Calculated properties

Formula; Space group; Theory; Atomic volume [Å3/atom]
CaV2O6; C2/m; r2SCAN; 14.2